Calculated properties

bimolecular gas-phase exchange MoH3Cl + AlH3 → MoH4 + AlH2Cl by collision-limit rate theory on ωB97M-V//ωB97X-D3(BJ) (remark: not checked against measurements; no saddle was found, and the real rate may be far lower; the pair may be trapped as a complex) -> log10 of an upper limit on the reaction probability per collision at 100 °C in the high-pressure limit -0.1, log10 of an upper limit on the reaction probability per collision at 200 °C in the high-pressure limit -0.1, log10 of an upper limit on the reaction probability per collision at 300 °C in the high-pressure limit -0.2, log10 of an upper limit on the reaction probability per collision at 400 °C in the high-pressure limit -0.2
gas-phase insertion ScCp2Cl + SiF2 → Sc(SiClF2)Cp2 by collision-limit rate theory on ωB97M-V//ωB97X-D3(BJ) (remark: this method missed its lab check on rates; no saddle was found, and the real rate may be far lower; may be far slower at low pressure; the bond is only partly broken in the product) -> log10 of an upper limit on the reaction probability per collision at 400 °C in the high-pressure limit -0.1
the gas-phase protolysis ScHBr2 + H2 → ScH2Br + HBr by collision-limit rate theory on ωB97M-V//ωB97X-D3(BJ) (remark: this method missed its lab check on rates; no saddle was found, and the real rate may be far lower) -> log10 of an upper limit on the reaction probability per collision at 100 °C in the high-pressure limit -28.9, log10 of an upper limit on the reaction probability per collision at 200 °C in the high-pressure limit -22.6, log10 of an upper limit on the reaction probability per collision at 300 °C in the high-pressure limit -18.6, log10 of an upper limit on the reaction probability per collision at 400 °C in the high-pressure limit -15.7
the gas-phase protolysis Rh(NH2)Cl2 + NH3 → Rh(NH2)2Cl + HCl by collision-limit rate theory on ωB97M-V//ωB97X-D3(BJ) (remark: this method missed its lab check on rates; no saddle was found, and the real rate may be far lower; needs a change of spin, so may be far slower; the pair may be trapped as a complex; a second search found a slower path, over a saddle) -> log10 of an upper bound on the reaction probability per collision (100 °C, singlet path, high-pressure limit) -7.2, log10 of an upper bound on the reaction probability per collision (200 °C, singlet path, high-pressure limit) -5.9, log10 of an upper bound on the reaction probability per collision (300 °C, singlet path, high-pressure limit) -5.0, log10 of an upper bound on the reaction probability per collision (400 °C, singlet path, high-pressure limit) -4.4
gas-phase ligand exchange Al(CH3CH(CH3)O)(CH3)2 + Ga(CH3)3 → Al(CH3)3 + Ga(CH3CH(CH3)O)(CH3)2 by collision-limit rate theory on ωB97M-V//ωB97X-D3(BJ) (remark: not checked against measurements; no saddle was found, and the real rate may be far lower) -> log10 of an upper limit on the reaction probability per collision at 100 °C in the high-pressure limit -8.4, log10 of an upper limit on the reaction probability per collision at 200 °C in the high-pressure limit -6.7, log10 of an upper limit on the reaction probability per collision at 300 °C in the high-pressure limit -5.6, log10 of an upper limit on the reaction probability per collision at 400 °C in the high-pressure limit -4.8
gas-phase ligand exchange via proton transfer GaF3 + HN(CH3)2 → Ga(N(CH3)2)F2 + HF by collision-limit rate theory on ωB97M-V//ωB97X-D3(BJ) (remark: this method missed its lab check on rates; no saddle was found, and the real rate may be far lower; the pair may be trapped as a complex) -> log10 of an upper limit on the reaction probability per collision at 100 °C in the high-pressure limit -3.7, log10 of an upper limit on the reaction probability per collision at 200 °C in the high-pressure limit -3.1, log10 of an upper limit on the reaction probability per collision at 300 °C in the high-pressure limit -2.7, log10 of an upper limit on the reaction probability per collision at 400 °C in the high-pressure limit -2.4
the gas-phase protolysis Ga(CH3O)F2 + CH3OH → Ga(CH3O)2F + HF by collision-limit rate theory on ωB97M-V//ωB97X-D3(BJ) (remark: this method missed its lab check on rates; no saddle was found, and the real rate may be far lower) -> log10 of an upper limit on the reaction probability per collision at 100 °C in the high-pressure limit -4.6, log10 of an upper limit on the reaction probability per collision at 200 °C in the high-pressure limit -3.9, log10 of an upper limit on the reaction probability per collision at 300 °C in the high-pressure limit -3.5, log10 of an upper limit on the reaction probability per collision at 400 °C in the high-pressure limit -3.2